DFT results

Crystal	Case	Method	Remark	Core-level C 1s binding-energy shift (relative to C bonded to H and 2 C in gaseous pyridine, 1.39 and 1.39 Å from its heavy neighbours) [eV]
hydroxylated α-Al2O3(1-102), with 4.1 terminal OH and 4.1 bridging OH per nm²	C atom (bonded to H and 2 C; 3.2 Å above the adsorbate-free surface's top heavy atom) of intact adsorbed pyridine, coverage 0.82 per nm²	PBEsol ΔSCF on r2SCAN+rVV10 geometries	not checked against measurements	-0.51